Computed values

When Ta-site vanadium (site 1 of 2) in 4Hb-tantalum disulfide (space group P6₃/mmc) (1 in every 12 substituted) is calculated with HISS, the largest spin moment on one atom is 2.267 μB.